Calculated properties

When an O atom (bonded to 2 In and 1 Ga; 3.00 Å from the defect) at interstitial H (charge -1; as a hydroxyl; nearest metals In at 2.6 Å, Zn at 2.6 Å, In at 2.7 Å, Ga at 2.8 Å and Ga at 3.0 Å) in a-InGaZnO (In:Ga:Zn = 3:2:1) is calculated with HSE06 on r2SCAN geometries (remark: such values missed their lab check; a learned potential made the glass; it may ionize in a larger cell; metals trap two of the electrons, and in HSE06 such forms are almost never as stable as charge +1; the sign means little, as η is near 1), the ¹⁷O C_Q is 5.41 MHz. We ran r2SCAN ΔSCF on r2SCAN+rVV10 geometries on a surface Mo atom (bonded to 10 Mo, and to O of the adsorbate; 0.1 Å above the adsorbate-free surface's top heavy atom) beside reacted WOCl4 (split into Cl3OW (on Mo) and Cl (on Mo)) on clean Mo(110) surface (coverage 0.89 per nm²) (remark: its lab check passed, but had no case like this; other products may be lower) and found that its Mo 3d5/2 core-level binding energy relative to E_F (calibrated against one experimental peak) is 227.95 eV, its XPS chemical shift of Mo 3d5/2 from the substrate component is 0.06 eV, its Mo 3d5/2 XPS shift due to initial-state effects, measured from the substrate's own peak is 0.18 eV and its final-state (screening) contribution to the Mo 3d5/2 binding energy shift from the substrate line is -0.12 eV. When the gas-phase ligand exchange Ir(MeCp)(chd) + AlCl3 → Ir(chd)Cl + Al(MeCp)Cl2 (chd: 1,3-cyclohexadiene) is calculated with ωB97X-D3(BJ), the entropy of reaction at 298 K and 1 bar is 26.0 J/(mol K). We ran rev-vdW-DF2 on an ordered monolayer of the phosphonic acid C12H24F3O3P (R-PO(OH)2 → RPO3H* + H*, R = 12,12,12-trifluorododecyl, H* on a surface anion) on bare m-ZrO2(-111) surface (4.51 molecules per nm², 2 per cell) (remark: a proton has passed between the heads, so the equation gives their average form) and found that its tail gauche bond count is 0 per cell, its average number of bonds between adsorbate and surface, N_b is 1.5 per molecule and its bond length ⟨r(O_mol–Zr_surf)⟩ is 2.18 angstrom. When a pair made of a Cu vacancy defect and F at an interstitial site (v(Cu)–F(i)) in CuAl in C2/m, No. 12 (vacancy on the 2a Cu site, cell with β = 125°) is calculated with PBEsol (remark: not checked against measurements; a lower pair with a displaced host atom isn't counted), the relative formation energy of F (most stable site = 0) under extreme Cu-rich conditions, at which a native defect forms at no energy cost is 0.23 eV, the relative formation energy of F (most stable site = 0) under extreme Al-rich conditions, at which a native defect forms at no energy cost is 0.23 eV and the relative formation energy of F (most stable site = 0) at chemical potentials midway between the two limits is 0.23 eV. We ran harmonic transition-state theory on r2SCAN+rVV10//rev-vdW-DF2 on the elementary step CH2CHCO* + O* → CHCHCO* + OH* on Ni(111) (remark: the same calculation in rev-vdW-DF2 missed its lab check on barriers) and found that its log10(k_f/s⁻¹) at 200 °C, per site at unit coverages is 1.6, its log10(k_f/s⁻¹) at 300 °C, per site at unit coverages is 3.7, its log10(k_f/s⁻¹) at 400 °C, per site at unit coverages is 5.1 and its log10 k_b (s⁻¹ per site, unit coverages) at 300 °C is 1.8. When a pair made of Li at an interstitial site and Fe substituting for Ga (Li(i)–Fe(Ga)) in wurtzite gallium nitride (charge 0, Cs symmetry, local vibrational mode: the 3rd highest of 6, in a phonon gap) is calculated with PBEsol at r2SCAN's lattice (remark: its lab check passed, but had no case like this), the harm. freq. is 487 cm⁻¹. We ran HSE06 on r2SCAN geometries on an O atom (bonded to 3 In and 1 Ga; 3.81 Å from the defect) at an O vacancy (charge +2; the missing O was bonded to 4 In; nearest metals In at 1.8 Å, In at 2.3 Å, In at 2.5 Å, In at 2.8 Å and Ga at 3.5 Å) in amorphous In-Ga mixed oxide with a molar In-to-Ga ratio of 2:1 (remark: such values missed their lab check; a learned potential made the glass; includes a lasting rearrangement of the glass; the sign means little, as η is near 1) and found that its ¹⁷O C_Q is -2.53 MHz. When Hf on Al's site next to Hf on Al's site in wurtzite AlN in P63mc (charge -1, spin 1/2, about Cs symmetry, nucleus: Al with 4 N at 1.83 to 1.91 Å, 3.01 Å from the atom with the most spin) is calculated with r2SCAN on HSE06 geometries, the ²⁷Al quadrupolar coupling constant is -2.65 MHz and the Voronoi spin population of the atom is 0.047 electrons. We ran HSE06-D3(BJ)//r2SCAN+rVV10 on the reaction O-H* + O-Ta(OEt)4* → (O)2Ta(OEt)3* + EtOH (later ligand exchange; following O-H* + Ta(OEt)5 → O-Ta(OEt)4* + EtOH; the grafted Ta is bonded to one O and one OH of the surface) on OH-terminated amorphous SiO2 (4.1 OH nm⁻²) (1.45 nm² cell) (remark: one patch of a glass that a learned potential made) and found that its slab ε_LUMO referenced to the vacuum level (after the step, any evolved gas removed) is -1.26 eV. We ran rev-vdW-DF2 on CHCHCCH on Rh(100) and found that its total net Bader charge summed over the adsorbate atoms is -0.53 e, its change in work function due to adsorption of one adsorbate per 1.16 nm² is -0.44 eV and its highest harmonic wavenumber of the adsorbate is 2979 cm⁻¹. We ran DD-PBE0 on HSE06 geometries on Bi substituting for Ti (BiTi) in anatase titanium dioxide in I41/amd, No. 141 (charge 0, spin 1/2, about D2d symmetry, nucleus: Bi with 6 O at 2.11 to 2.18 Å, part of the defect and with the most spin) (remark: this charge is never the stable one; the isotropic part lacks core polarization) and found that its ²⁰⁹Bi isotropic hyperfine coupling constant A_iso is 27530 MHz and its b for ²⁰⁹Bi (A∥ = a + 2b) is -8.00 MHz. We ran rev-vdW-DF2 on the Si-terminated MoSi2(10-11) slab (hexagonal bulk structure) with SiH3CH3 adsorbed and found that its change in zero-point energy upon adsorption is 0.01 eV, its total net Bader charge summed over the adsorbate atoms is -0.02 e, its change in work function due to adsorption of one adsorbate per 1.07 nm² is -0.15 eV and its highest harmonic wavenumber of the adsorbate is 3021 cm⁻¹. We ran r2SCAN+rVV10 on the band of the Ti-N stretch of N bonded to Hf and five Ti (mixed with the motion of the slab's own bonds; one mode per cell) at the reacting site after the step HfCl4 → HfCl3* + Cl* on bare (100) surface of TiN (1.2 nm² cell) (remark: not checked against measurements; the product may have lower forms) and found that its IR intensity per cell from the dynamic dipole normal to the surface is 0.1 km/mol. When Zr(CH3CH(CH2)CH3)CpCl2 adsorbed on Al-terminated D023-ZrAl3(110) is calculated with optB88-vdW//rev-vdW-DF2 (remark: the same calculation in rev-vdW-DF2 missed its lab check), the formation energy (reference phases: Zr(s), CH4(g), HCl(g), H2(g)) is 2.64 eV. When the etch reaction FeCl2(s) + HI(g) → FeClI(g) + HCl(g) of FeCl2(s) in C2/m is calculated with HSE06-D3(BJ)//r2SCAN+rVV10 (remark: only r2SCAN+rVV10 has a lab check's verdict), the total reaction energy per atom removed is 2.10 eV. When the reaction Si-H* + GaEt3 → Si-Et* + GaHEt2 (ligand's swap with surface hydrogen) on 2×1-reconstructed Si(100) surface with each dimer atom capped by a single hydrogen atom (1.18 nm² cell) is calculated with HSE06-D3(BJ)//r2SCAN+rVV10 with a ωB97M-V cluster correction (remark: not checked against measurements), the pre-reaction adsorption energy (negative = energetically favorable) is -0.69 eV, the reaction energy with reactants and products at infinite separation is -0.26 eV, the net energy change for adsorption plus surface reaction, starting from separated reactants and excluding product desorption is -0.76 eV and the ΔE_des (gaseous product) is 0.50 eV. When polar orthorhombic (Pca21) HfO2 with S on 3.12% of the anion sites (stress-free, Hf32O62S2 cell, uniform polarization reversal with oxygen crossing the cation planes, through Pbcm) is calculated with r2SCAN (remark: the same calculation in r2SCAN+rVV10 missed its lab check; real films switch at far lower fields), the forward intrinsic coercive field (maximum-slope estimate from the switching path) is 14.6 MV/cm and the ideal coercive field from the steepest point of the switching energy profile, backward is 14.6 MV/cm. We ran DD-PBE0 on HSE06 geometries on a pair made of an O vacancy defect and Al substituting for Si (VO–AlSi) in zircon (ZrSiO4) (charge 0, spin 1/2, about Cs symmetry, nucleus: Zr with 7 O at 2.07 to 2.25 Å, 3.69 Å from the atom with the most spin) (remark: the isotropic part is numerically unsure by about 3 MHz; the isotropic part lacks core polarization) and found that its isotropic hyperfine parameter a for zirconium-91 is -36.9 MHz. We ran r2SCAN+rVV10 on a surface O atom (bonded to Ge, and to Ti of the adsorbate; level with the adsorbate-free surface's top heavy atom) beside the adsorbed product of the step O-H* + TiCl4 → O-TiCl3* + HCl on OH/H-terminated Ge(100)-(2×1) (one of each per dimer, all OH on the same side of the dimer row) (coverage 0.78 per nm²) (remark: the product may have lower forms) and found that its d_O-Ge is 1.83 angstrom and its substrate–adsorbate bond distance d(O–Ti) is 1.73 angstrom. When Na solute in molybdenum phosphide (MoP) in P-6m2, No. 187 (rich limits set by the pure elements or spontaneous vacancies, ignoring other compounds) is calculated with optB86b-vdW on r2SCAN geometries (remark: the same calculation in r2SCAN missed its lab check; this route is in doubt), the equilibrium activation energy Q for diffusion via Mo vacancies in the Mo-rich limit, measured from its lowest-energy site is 5.92 eV and the activation energy for Mo-vacancy-mediated diffusion at equilibrium under P-rich conditions, referenced to the most stable site is 4.55 eV. When iPr-amd adsorbed on Al-terminated NiAl(100) (iPr-amd: N,N'-diisopropylacetamidinate) is calculated with rev-vdW-DF2, the shortest N-Al distance (adsorbate N, surface Al) is 1.95 angstrom, the longest C-C bond length in the adsorbate is 1.53 angstrom and the longest C-N bond length in the adsorbate is 1.49 angstrom. When gaseous Co(SiCl3)(CO)3 (name: tricarbonyl(trichlorosilyl)cobalt) is calculated with binary-encounter-Bethe (BEB) theory on Hartree-Fock orbitals with an ωB97M-V threshold (remark: not checked against measurements; its ionization threshold is unsure), the total electron impact ionisation cross-section at 10 eV is 0.164 Å², the total electron impact ionisation cross-section at 12 eV is 0.570 Å² and the total electron impact ionisation cross-section at 15 eV is 1.96 Å². We ran HSE06 on Sb substituting for In (SbIn) in zinc-blende indium phosphide (in its lowest form at each charge) and found that its relaxation volume in charge state +2 with the Fermi level at the valence band maximum is 5.8 Å³, its Ω_rel for q = +2 with E_F at the conduction-band minimum is 34.2 Å³, its change in formation energy per unit tensile biaxial strain in the (001) plane for charge state +2 with the Fermi level at the valence band maximum is -23 meV/% and its formation energy strain slope, uniaxial tension ∥ [110], q = +2, E_F − E_VBM = 0 is -12 meV/%.